Simulation summary

r2SCAN meta-GGA predicts that Ca<sub>2</sub>Zn<sub>4</sub>AlSn<sub>3</sub> (C222) has a mean distance from Sn to its 8 nearest neighbours of 2.941 Å.